DFT results

We ran PBE on a (100)-oriented Ti2AlAs surface (Imm2, orthorhombic) (3.4 Å film) and found that its density of states within about 0.2 eV of the Fermi energy is 1.131 states/eV per atom.
When a (100)-oriented Si3C2Ge surface (I-4m2, tetragonal) (8.1 Å film) is calculated with r2SCAN, the density of states within about 0.2 eV of the Fermi energy is 0.182 states/eV per atom.
When a (11-20)-oriented TaCu surface (R-3m, rhombohedral) (9.7 Å film) is calculated with PBE (remark: doubtful), the density of states within about 0.2 eV of the Fermi energy is 0.752 states/eV per atom.
When a (001)-oriented pyrite CuS2 surface (11.4 Å film) is calculated with PBE+D3, the density of states within about 0.2 eV of the Fermi energy is 0.447 states/eV per atom.
When a 2D form of HfTe2 (P-3m1, trigonal) (2 layers) is calculated with LDA, the density of states within about 0.2 eV of the Fermi energy is 0.286 states/eV per atom.
We ran PBEsol on TiW (P21/m, monoclinic) and found that its density of states within about 0.2 eV of the Fermi energy is 1.186 states/eV per atom and its average vF is 3.356 10⁵ m/s.
When a (11-20)-oriented hcp Ag surface (P63/mmc, hexagonal) (4.4 Å film) is calculated with WC (remark: doubtful), the density of states within about 0.2 eV of the Fermi energy is 0.316 states/eV per atom.
When a (110)-oriented TiNi2AuZn2 surface (P4mm, tetragonal) (6.3 Å film) is calculated with PBE, the density of states within about 0.2 eV of the Fermi energy is 0.665 states/eV per atom.
We ran LDA on a sheet of VOCl (Pmmn) (2 layers) and found that its density of states within about 0.2 eV of the Fermi energy is 0.869 states/eV per atom, its near-EF spin polarization is 98.85 % and its highest spin moment of any atom is 1.855 μ_B.
When Nb2Se3 (P21/m, monoclinic) is calculated with PBE, the density of states within about 0.2 eV of the Fermi energy is 0.493 states/eV per atom.
We ran PBEsol on a (001)-oriented W2Mo surface (Fmmm, orthorhombic) (20.0 Å film) and found that its density of states within about 0.2 eV of the Fermi energy is 0.611 states/eV per atom.
We ran PBE on the (110) surface of beta-LiAl (Fd-3m) (6.7 Å film) (remark: doubtful) and found that its density of states within about 0.2 eV of the Fermi energy is 0.258 states/eV per atom.
When HfZrN2 (P4/mmm, tetragonal) is calculated with PBEsol, the density of states within about 0.2 eV of the Fermi energy is 0.305 states/eV per atom, the average vF is 10.18 10⁵ m/s, the isotropic shear modulus μ (Hill approximation) is 165.9 GPa, the Young's modulus (Voigt–Reuss–Hill average) is 415.9 GPa, the elastic tensor component C11 is 494.4 GPa and the elastic tensor component C12 is 241.7 GPa.
When a (010)-oriented TiSi surface (Cmmm, orthorhombic) (12.4 Å film) is calculated with PBEsol, the density of states within about 0.2 eV of the Fermi energy is 0.676 states/eV per atom.
When a (100)-oriented TaTiSi2 surface (Cmmm, orthorhombic) (5.4 Å film) is calculated with revPBE (remark: doubtful), the density of states within about 0.2 eV of the Fermi energy is 0.878 states/eV per atom.
When the (001) surface of SrCuO2 (Cmcm) (6.0 Å film) is calculated with WC, the density of states within about 0.2 eV of the Fermi energy is 0.733 states/eV per atom.
When a slab cut parallel to the (111) plane of Ru (about 11 Å thick) is calculated with PBE, the density of states within about 0.2 eV of the Fermi energy is 1.262 states/eV per atom.
We ran LDA on TaNi3 (Pmmn) and found that its density of states within about 0.2 eV of the Fermi energy is 0.638 states/eV per atom.
When a slab cut parallel to the (111) plane of CuNi3 (about 8 Å thick, with Co for the outermost Cu) is calculated with r2SCAN, the density of states within about 0.2 eV of the Fermi energy is 0.918 states/eV per atom, the near-EF spin polarization is -73.44 % and the highest spin moment of any atom is 2.089 μ_B.
We ran PBE on a (010)-oriented Ni2GeSi surface (Pmn21, orthorhombic) (10.7 Å film) and found that its density of states within about 0.2 eV of the Fermi energy is 0.441 states/eV per atom.
When a (100) film of NbV (about 8 Å thick) is calculated with PBEsol (remark: doubtful), the density of states within about 0.2 eV of the Fermi energy is 1.248 states/eV per atom.
We ran PBE on GdEuO2 (R3m, rhombohedral) (remark: doubtful) and found that its density of states within about 0.2 eV of the Fermi energy is 0.711 states/eV per atom and its near-EF spin polarization is 10.04 %.
We ran LDA on a 2D form of monoclinic MoTe2 (1 layer) and found that its density of states within about 0.2 eV of the Fermi energy is 0.263 states/eV per atom.
We ran PBEsol on the (001) surface of CrNb2CN2 (Immm) (4.6 Å film) and found that its density of states within about 0.2 eV of the Fermi energy is 0.555 states/eV per atom, its near-EF spin polarization is -1.34 % and its highest spin moment of any atom is 1.883 μ_B.
We ran r2SCAN on HfTiTaN3 (P3m1) and found that its density of states within about 0.2 eV of the Fermi energy is 0.359 states/eV per atom.
When a 2D form of MoReS2Se2 (Cm, monoclinic) (1 layer) is calculated with LDA+SOC, the density of states within about 0.2 eV of the Fermi energy is 0.476 states/eV per atom.
When a (100)-oriented TaWO4 surface (Cmmm, orthorhombic) (3.5 Å film) is calculated with PBE, the density of states within about 0.2 eV of the Fermi energy is 0.636 states/eV per atom.
We ran PBE+D3(BJ) on a sheet of NbSSe (P63mc) (4 layers) and found that its density of states within about 0.2 eV of the Fermi energy is 0.901 states/eV per atom.
When a slab cut parallel to the (001) plane of HfC (about 9 Å thick, with Ta for the outermost Hf) is calculated with RPBE, the density of states within about 0.2 eV of the Fermi energy is 0.182 states/eV per atom.
When a (100)-oriented β-SrSi2 surface (I41/amd, tetragonal) (6.6 Å film) is calculated with optB88-vdW (remark: doubtful), the density of states within about 0.2 eV of the Fermi energy is 0.482 states/eV per atom.
When a (010)-oriented HfTiSi2 surface (P21/m, monoclinic) (7.4 Å film) is calculated with PBEsol, the density of states within about 0.2 eV of the Fermi energy is 0.605 states/eV per atom.
We ran PBE on a (11-20)-oriented VNiF surface (R3m, rhombohedral) (3.9 Å film) and found that its density of states within about 0.2 eV of the Fermi energy is 1.289 states/eV per atom.